First-principles data

GGA-PBEsol run on monoclinic CoIrV2Ge2 in #6, substitutional Ru on the Ir site (site 3 of 4), site fraction 1/8 finished: ΔE_sub = 1.13 eV
r2SCAN+D3(BJ) run on triclinic Zr3Y4O12 in #2, substitutional P on the O site (site 1 of 6), site fraction 1/24 (remark: doubtful: it includes the strain energy of another functional's geometry) finished: ΔE_sub = 7.11 eV
HSE run on Y2CS in R-3m, P substituting for C, 1 in 7 (remark: doubtful: it includes the strain energy of another functional's geometry) finished: ΔE_sub = -2.36 eV
HSE run on monoclinic ordered InP0.25As0.75 in #6, substitutional Se on the P site, site fraction 1/4 (remark: doubtful: it includes the strain energy of another functional's geometry) finished: ΔE_sub = 0.29 eV
HSE run on pyrite-type GeN2, substitutional Si on the N site, site fraction 1/16 (remark: doubtful: it includes the strain energy of another functional's geometry) finished: ΔE_sub = 4.85 eV
GGA-PBEsol run on rhombohedral Al3GaIn4Sb8 in #160, substitutional Cd on the In site (site 1 of 2), site fraction 1/8 finished: ΔE_sub = 0.44 eV
HSE run on gamma-Ti3O5, substitutional Be on the O site (site 1 of 3), site fraction 1/20 finished: ΔE_sub = 6.04 eV
AM05 run on alpha-SnS in Pnma, Re substituting for Sn, 1 in 16 (remark: doubtful: it includes the strain energy of another functional's geometry) finished: ΔE_sub = 3.56 eV
GGA-PBEsol run on tetragonal Rb2TeCl2Br4 in #87, substitutional Al on the Te site, site fraction 1/4 (remark: doubtful) finished: ΔE_sub = -2.27 eV
HSE run on TiWCr2N2 in P4mm, C substituting for N (next to 1 Cr, 1 Ti and 4 W), 1 in 8 finished: ΔE_sub = 0.65 eV
OFR2 run on 2H-SnS2 in #164, substitutional Cd on the Sn site, site fraction 1/9 (remark: doubtful: it includes the strain energy of another functional's geometry) finished: ΔE_sub = 1.97 eV
HSE run on MgGeP2 in I-42d, Si substituting for Mg, 1 in 8 (remark: doubtful: it includes the strain energy of another functional's geometry) finished: ΔE_sub = 2.72 eV
SG4 run on orthorhombic Cu3PtLa2 in #69, substitutional Au on the Pt site, site fraction 1/6 (remark: doubtful: it includes the strain energy of another functional's geometry) finished: ΔE_sub = 0.48 eV
vdW-DF-cx run on rhombohedral Cr6LaS8 in #148, substitutional Cl on the S site (3-fold site), site fraction 1/16 (remark: doubtful: it includes the strain energy of another functional's geometry) finished: ΔE_sub = -0.08 eV
r²SCAN run on tetragonal PdBaN in #131, substitutional C on the N site, site fraction 1/8 finished: ΔE_sub = 1.40 eV
MS0 run on tetragonal GaAuSe2 in #84, substitutional As on the Se site, site fraction 1/16 (remark: doubtful: it includes the strain energy of another functional's geometry) finished: ΔE_sub = 1.75 eV
GGA-PBEsol run on monoclinic Al2In4NP5 in #6, substitutional Sn on the P site (site 4 of 5), site fraction 1/10 (remark: doubtful) finished: ΔE_sub = 1.92 eV
GGA-PBEsol run on tetragonal Al5Ir4Nb in #123, substitutional Cd on the Al site (site 3 of 3), site fraction 1/20 finished: ΔE_sub = 2.59 eV
GGA-PBEsol run on cubic IrTa3 in #223, substitutional Mn on the Ta site, site fraction 1/24 (remark: doubtful) finished: ΔE_sub = 0.74 eV
GGA-PBEsol run on trigonal Zn3Be3SeTe5 in #156, substitutional Bi on the Te site (site 5 of 5), site fraction 1/15 finished: ΔE_sub = 1.70 eV
PET-OMat-S (machine-learned potential) run on antiferrodistortive TiSrO3, substitutional Pb on the Ti site, site fraction 1/8 finished: ΔE_sub = 7.90 eV
optPBE-vdW run on monoclinic ordered AlAs0.5Sb0.5 in #12, substitutional Ge on the Sb site, site fraction 1/18 (remark: doubtful: it includes the strain energy of another functional's geometry) finished: ΔE_sub = 0.31 eV
r2SCAN+D3(BJ)-ATM run on rhombohedral Y8C3NSe4 in #166, substitutional Te on the Se site (site 1 of 2), site fraction 1/8 (remark: doubtful: it includes the strain energy of another functional's geometry) finished: ΔE_sub = 1.62 eV
r²SCAN run on rhombohedral YbCsCl3 in #166, substitutional K on the Cs site, site fraction 1/7 finished: ΔE_sub = 0.55 eV
GGA-PBEsol run on tetragonal Bi2Sr4Sb in #122, substitutional Sn on the Sb site, site fraction 1/4 finished: ΔE_sub = 1.17 eV
HSE run on orthorhombic CuCa2O3 in #71, substitutional Na on the Ca site, site fraction 1/10 finished: ΔE_sub = 2.93 eV
GGA-PBEsol run on monoclinic Ge7C in #6, substitutional Ga on the Ge site (site 3 of 7), site fraction 1/28 finished: ΔE_sub = -0.06 eV
PET-MAD-S 1.6 (machine-learned potential) run on hexagonal ZrHfSbAs in #186, substitutional Nb on the Zr site, site fraction 1/8 finished: ΔE_sub = 1.62 eV
rev-vdW-DF2 run on trigonal Zn4Hg2S5Se in #156, substitutional In on the Hg site (site 1 of 2), site fraction 1/6 (remark: doubtful: it includes the strain energy of another functional's geometry) finished: ΔE_sub = -0.30 eV
r²SCAN run on orthorhombic Mo3TaSe8 in #25, substitutional Cl on the Se site (site 3 of 4), site fraction 1/16 (remark: doubtful: it includes the strain energy of another functional's geometry) finished: ΔE_sub = 0.36 eV
SevenNet-0 (machine-learned potential) run on A15 V3Au in Pm-3n, Hf substituting for V, 1 in 24 finished: ΔE_sub = -0.17 eV
HSE run on monoclinic InHg2AgS4 in #8, substitutional Al on the Hg site (site 1 of 2), site fraction 1/8 finished: ΔE_sub = -1.34 eV